Calculated properties

ruthenium aluminide (space group Pm3̄m, No. 221), randomly placed Al vacancies, 6% of Al sites, equivalent to 2.8 per 100 total lattice sites by PBEsol => typical spacing from one aluminum atom to the closest other aluminum atom 2.92 Å, typical interatomic distance from aluminum to the closest ruthenium atom 2.55 Å, typical spacing from one ruthenium atom to the closest other ruthenium atom 2.94 Å
α-quartz SiO2 (space group P3221), Nb on Si's site, in its lowest form at each charge by HSE06 (remark: not checked against measurements) => relaxation volume at charge +1, Fermi level at the top of the valence band 13.5 Å3, Ω_rel for q = +1 with E_F at the conduction-band minimum 30.3 Å3, strain derivative of the defect formation energy, dE_f/dε, for biaxial tension in the (001) plane, q = +1, E_F at the VBM -44 meV/%, lowest slope of formation energy vs. tensile strain among defect orientations, uniaxial stress along [100], charge +1, Fermi level at the valence band maximum -37 meV/%, maximum strain derivative of the defect formation energy over orientations, uniaxial tension along [100], charge state +1, Fermi level at the VBM 11 meV/%
elementary step *NH → *H + *N on W(110) by r²SCAN+rVV10//rev-vdW-DF2 (remark: not checked against measurements) => ΔE_r (each adsorbed species calculated separately) -0.34 eV
bilayer SnS₂ stacked AbC AcB with one layer rotated in plane by 180°, compressive normal stress of 1 GPa across the layers, letters run bottom to top, capital letters denote anions by HSE06 on r²SCAN+rVV10 geometries (remark: not checked against measurements) => valence band maximum at 0.32 of the way from Γ to M relative to the upper vacuum level -7.363 eV, layer-projected weight of the valence band maximum (VBM) on layer 1 from the bottom 55 %, layer-projected weight of the valence band maximum (VBM) on layer 2 from the bottom 45 %, CB edge position (M point) vs. top vacuum level -5.032 eV, proportion of the conduction-band-edge state localised in layer 1 from the bottom 38 %, proportion of the conduction-band-edge state localised in layer 2 from the bottom 62 %
amorphous InGaZnO_x (In/Ga/Zn molar ratio 4/2/3), O atom (bonded to 1 In and 3 Zn; 2.94 Å from the defect) at interstitial H (charge -1; as a hydroxyl; nearest metals Zn at 2.3 Å, Zn at 2.5 Å, Zn at 2.7 Å, In at 2.7 Å and In at 2.8 Å) by HSE06 on r²SCAN geometries (remark: such values missed their lab check; a learned potential made the glass; it may ionize in a larger cell; metals trap two of the electrons, and in HSE06 such forms are almost never as stable as charge +1) => ¹⁷O C_Q -3.46 MHz
wurtzite aluminium nitride (space group P63mc, hexagonal), substitutional bismuth on the aluminum site, +2 charge state, 1 × 10²⁰ defects per cm³, excluding phonon scattering by free carriers by HSE06 (partly with r²SCAN force constants) + T-matrix and Boltzmann transport (remark: the same calculation in r2SCAN missed its lab check on dopants that give free carriers; the defect's scattering is probably a little low; from a small supercell, whose images affect the defect strongly) => mean inverse phonon lifetime at 2 THz from defect-induced force-constant changes alone 0.20 ns⁻¹, mean inverse phonon lifetime at 3 THz from defect-induced force-constant changes alone 1.2 ns⁻¹, mean inverse phonon lifetime at 4 THz from defect-induced force-constant changes alone 4.5 ns⁻¹, mean inverse phonon lifetime at 6 THz from defect-induced force-constant changes alone 51 ns⁻¹, mean inverse phonon lifetime at 8 THz from defect-induced force-constant changes alone 93 ns⁻¹, mean inverse phonon lifetime at 12 THz from defect-induced force-constant changes alone 47 ns⁻¹
4H-SiC(0001̄) slab with the remaining surface sites capped by H atoms, reaction H(g) + SiH2Cl* → SiH2* + HCl(g) (abstraction by a radical) at a surface C atom, one C neighbour carrying H, 0.98 nm² slab cell by transition-state theory on HSE06-D3(BJ)//r²SCAN+rVV10 with a CCSD(T) cluster correction (remark: r2SCAN+rVV10 missed its lab check on barriers) => log10(r/s⁻¹) per free site from the gas at 1 Torr and 1100 °C 2.5, log10(r/s⁻¹) per free site from the gas at 1 Torr and 1350 °C 3.0, log10(r/s⁻¹) per free site from the gas at 1 Torr and 1600 °C 3.4
aqueous [Zr(C3H2O4)(OH)3(H2O)]⁻, distorted octahedral, singlet, ligand bound by 2 carboxyl O; ligand, in any protonation state: malonate by B3LYP-D4/C-PCM with no outer waters => shortest distance from Zr to a coordinated carboxyl O atom 2.164 Å, largest distance from Zr to a coordinated carboxyl O atom 2.174 Å, min. bond length (Zr-OH) 2.010 Å, d_max(Zr–OH) 2.018 Å, distance between zirconium and the coordinated water oxygen 2.396 Å
amorphous HfO₂ with 6.7×10¹⁴ OH/cm², bis(ethylcyclopentadienyl)ruthenium adsorbed on a full inhibitor layer of acetic acid (bound by AcOH + OH* → C2H3O2* + H2O; 6.7 per nm²), 1.19 nm² supercell, gas pressure 10 Pa by transition-state theory on optB88-vdW//r²SCAN+rVV10 (remark: not checked against measurements; one patch of a glass that a learned potential made; with estimated vibrations) => log10 of the equilibrium site occupancy (fraction of sites) by the intact molecule at 250 °C, neglecting reactions -6.0
the reaction MoO2Cl2* + SiH3* → MoO2Cl* + SiH3Cl* on Mo(321) by r²SCAN+rVV10//rev-vdW-DF2 (remark: this method puts whole depositions too far uphill) => ΔE_r (each adsorbed species calculated separately) 1.32 eV
silicon, nearest-neighbor Oᵢ–Al_Si pair, charge -1, C1 but nearly Cs symmetry, local vibrational mode: the 2nd highest of 2 by r2SCAN => proportion of the vibrational mode's kinetic energy localised on the aluminum of the defect 0.48, kinetic energy fraction of the mode localized on a Si neighbor at 1.59 Å from the defect O 0.41, proportion of the vibrational mode's kinetic energy localised on the oxygen of the defect 0.08, angle of the mode eigenvector to a ⟨111⟩ axis at the defect's aluminum atom 16 degrees
ScF₃ in its bulk form (space group Pm-3m), etch reaction ScF3(s) + PMe3(g) → ScF3(PMe3)(g) by HSE06-D3(BJ)//r²SCAN+rVV10 (remark: only r2SCAN+rVV10 has a lab check's verdict) => overall ΔE per removed atom 2.31 eV
gas-phase reaction Si(iPr)4 → SiH(iPr)3 + propene by r²SCAN-D4//PBE0-D3(BJ) (remark: not checked against measurements) => Δ‡H at 298 K (one step) 342.3 kJ/mol
Gd in place of Hf at the 180° domain wall on (100) in polar orthorhombic (Pca21) Hf0.5Zr0.5O2, with the tetragonal pattern kept and the polar layers in register, cations ordered in planes that alternate along c, charge -1, defect at (0, 0, 0) of the non-polar parent's cell, one defect per 51 Å² of wall by r²SCAN+rVV10 (remark: not checked against measurements; the two domains differ here, though by symmetry they shouldn't; the fixed cell favours places midway through a step; uncorrected for its images' field, which can attract the wall) => defect–wall interaction energy, with attraction counted as positive -0.017 eV
Rh (space group Fm-3m), I trapped at a vacancy by RPBE on rescaled r²SCAN geometries (remark: not checked against measurements; the small cell strains the interstitial, raising its energy) => common logarithm of the vacancy content per matrix atom that puts half of the I in I–vacancy complexes at 100 °C -95.5, common logarithm of the vacancy content per matrix atom that puts half of the I in I–vacancy complexes at 400 °C -52.9, common logarithm of the vacancy content per matrix atom that puts half of the I in I–vacancy complexes at 800 °C -33.1
clean ruthenium (101̄0) surface, MoO2Cl2 adsorbed, 0.92 nm² of surface per supercell by r²SCAN+rVV10 (remark: r2SCAN+rVV10's magnetism here may be an artefact) => E_ads of the molecule (negative = bound) -4.79 eV
disilicon dinitride oxide (space group Cmc2₁, No. 36), P_Si center, charge -2, spin 1/2, about C1 symmetry, nucleus: Si with 3 N at 1.63 to 1.78 Å and 1 O at 1.66 Å, 3.94 Å from the atom with the most spin by PBEsol on HSE06 geometries (remark: this charge is never the stable one) => site spin magnetisation (Voronoi-cell integration) 0.012 electrons
an isolated pair of neutral Mn and In atoms, lowest electronic state found, relative to the separate atoms by scalar-relativistic LDA (remark: not checked against measurements) => interaction energy ΔE_int at 0.3 Å 7852.9 eV, interaction energy ΔE_int at 0.35 Å 5283.5 eV, interaction energy ΔE_int at 0.4 Å 3685.5 eV, interaction energy ΔE_int at 0.45 Å 2659.0 eV, interaction energy ΔE_int at 0.5 Å 1958.6 eV, interaction energy ΔE_int at 0.6 Å 1048.6 eV
amorphous InGaZnO4 of low density (5.24 g/cm³), O atom (bonded to 1 In, 1 Ga and 1 Zn; 3.00 Å from the defect) at an O vacancy (charge +2; the missing O was bonded to 1 In, 1 Ga and 2 Zn; nearest metals In at 2.3 Å, Zn at 2.4 Å, Zn at 2.5 Å, Ga at 2.8 Å and Zn at 3.4 Å) by r2SCAN (remark: such values missed their lab check; a learned potential made the glass) => ¹⁷O C_Q 5.61 MHz, asymmetry parameter η of the electric field gradient tensor 0.51
wurtzite beryllia (space group P6₃mc, No. 186), In_Be center by HSE06 (remark: this method missed its lab check) => highest stable charge q 1 e, lowest stable defect charge state -3 e
As dopant on the N sublattice at the (213̄0)-plane 180° domain wall in wurtzite GaN, IDB* domain wall, kink-to-kink distance 2½ cells, step carried by the kinks already present, charge state q = 0, planar defect density of 1 per 87 Å² of wall by PBEsol on r²SCAN+rVV10 geometries (remark: not checked against measurements) => defect–wall interaction energy, with attraction counted as positive 0.038 eV, magnitude of the defect energy difference between the two domains 0.000 eV
beta-gallium(III) oxide (space group C2/m, No. 12), nearest-neighbor Hᵢ–Sn_Ga pair, charge 0, at a 6-fold site of Ga, Cs symmetry, local vibrational mode: the highest of 3, an asymmetric Ga-H-Ga stretch by r2SCAN => H→D isotope shift of the defect's harmonic vibrational frequency -473.0 cm⁻¹, ratio of harmonic wavenumbers before and after replacing the H atom in the defect with deuterium 1.392
5-layer stack of WS2 in AbA CaC AbA BaB AbA stacking, anion positions in capital letters, lowest atomic plane first by rev-vdW-DF2 (remark: not checked against measurements) => difference in mean electrostatic potential at the atomic sites (layer 2 minus layer 1, counted from the bottom) 68.5 mV, difference in mean electrostatic potential at the atomic sites (layer 3 minus layer 2, counted from the bottom) -60.8 mV, difference in mean electrostatic potential at the atomic sites (layer 4 minus layer 3, counted from the bottom) -0.8 mV, difference in mean electrostatic potential at the atomic sites (layer 5 minus layer 4, counted from the bottom) -8.1 mV
gaseous CH2, name: methylene by CCSD(T)//ωB97X-D3(BJ) (remark: not checked against measurements) => vertical IP 10.38 eV, VEA 0.16 eV, anion vertical detachment energy 1.02 eV